DFT results

Calculations on an ordered monolayer of the sulfonic acid C4H10O3S (R-SO3H → RSO3* + ½ H2, R = butyl) on pristine Ag(111) (4.63 × 10¹⁴ molecules/cm², 1 per cell) with rev-vdW-DF2 (remark: this kind of calculation missed its lab check; such tilts were far too large) yield a tail tilt angle θ from the surface normal of 41 deg.
Calculations on an ordered monolayer of the alkyne C8H6 (R-C≡CH → RCC* + ½ H2, R = phenyl) on pristine Ni(111) (3.21 × 10¹⁴ molecules/cm², 1 per cell) with rev-vdW-DF2 (remark: this kind of calculation missed its lab check; such tilts were far too large) yield a tail tilt angle θ from the surface normal of 41 deg.
Calculations on an ordered monolayer of the carboxylic acid C13H26O2 (R-COOH → RCOO* + ½ H2, R = dodecyl) on bare ZrN(100) (3.18 molecules per nm², 1 per cell) with rev-vdW-DF2 (remark: this kind of calculation missed its lab check; such tilts were far too large) yield a tail tilt angle θ from the surface normal of 53 deg.